formula, symmetry, system, functional, remark, result
PtCd2, "Cmcm, No. 63", -, LDA, doubtful: it includes the strain energy of another functional's geometry, E_f -0.21 eV per atom
ordered Cu2ZrSe1.5S1.5, "Cm, No. 8", -, HSE06, -, average distance d_avg from S to the 4 nearest atoms 2.406 angstrom; average distance d_avg from Se to the 4 nearest atoms 2.606 angstrom
ordered Sn0.25Ge0.75O2, "R-3, No. 148", -, HSE06+BSE, -, n at 589 nm including e–h interaction 2.211
Ta4Cr, "R-3m, No. 166", on the lattice of V4Cr, LDA, -, DOS within ~0.2 eV of EF 0.793 states/eV per atom
MoAl, "Cmmm, No. 65", on the lattice of NbAl, MS1, -, DOS within ~0.2 eV of EF 0.764 states/eV per atom; mean carrier speed at the Fermi energy 5.795 10⁵ m/s
Cs2Cd3Zr2S8, "P-1, No. 2", -, r²SCAN+rVV10, doubtful, me* 1.91 m0
Mg2SnTe3, "Immm, No. 71", -, LDA, -, bulk modulus B 52 GPa
ordered AlAs0.4Sb0.6, "Imm2, No. 44", -, LDA, -, hole effective mass (harmonic mean over directions) 0.300 m0
VNi, P2/m, -, PBEsol, -, bulk modulus B 227 GPa
Al6N2P3As, "P3m1, No. 156", -, PBEsol, -, elastic constant C44 38.85 GPa; Hill-averaged Poisson ratio 0.311; empirically estimated Vickers hardness 6.366 GPa; longitudinal wave velocity of the polycrystalline aggregate 7.312 km/s; transverse acoustic velocity vT in polycrystalline form 3.828 km/s; Debye temperature from elastic constants 493.8 K
boron monoselenide (BSe), "P-3m1, No. 164", -, rVV10, -, cell volume per atom 16.8 Å³/atom
SbAu3, "Pmmn, No. 59", -, PBEsol, -, DOS within ~0.2 eV of EF 0.375 states/eV per atom; Hill shear modulus 11.95 GPa; modulus of elasticity (Hill average) 34.58 GPa; Hill-averaged Poisson ratio 0.447; longitudinal wave velocity of the polycrystalline aggregate 2.861 km/s; transverse acoustic velocity vT in polycrystalline form 0.884 km/s